Simulation summary

At the HSE level, interstitial carbon near the interface of nitridated SiO2 on 4H-polytype SiC(11-20) (0.1 Å into the amorphous SiO2 from interface 2, bonded to 1 H + 1 N + 1 Si at charge +2, bonded to 1 O + 2 Si at charge -2) (remark: one site in one model; one charge is only metastable; includes a wider rearrangement of the stack; its rebonding leaves an atom further out short of a bond; the defect moves or rebonds away from this site; not converged with the cell's size; this method missed its lab check) shows a thermodynamic transition level ε(0/-2) relative to the 4H-SiC valence band maximum of 3.59 eV, an E_CBM − ε(0/-2) in 4H-SiC of -0.45 eV, a 0/-2 trap level above the valence band edge of amorphous SiO2 of 6.18 eV and an energy from the 0/-2 transition level up to the amorphous SiO2 CBM of 1.29 eV.